Computed values

With GFN1-xTB (tight binding), we obtain for Pb₆SSeTe₄ (space group Cm) (-1% (100) biaxial strain) a volume of 27.8 Å³ per atom.
Calculations on MgSc₄Ag₂Zn (space group R3̄m) with PET-OMat-S (machine-learned potential) yield a volume of 20.5 Å³ per atom.
Calculations on Al₂SSe₂ (space group I4₁md) (pressurized to 1 GPa) with MACE-MPA-0+D3(BJ) (machine-learned potential) yield a volume of 25.4 Å³ per atom.
Calculations on Mg₆SnSiNF (space group F4̄3m) with PET-MAD-S 1.6 (machine-learned potential) yield a volume of 16.2 Å³ per atom.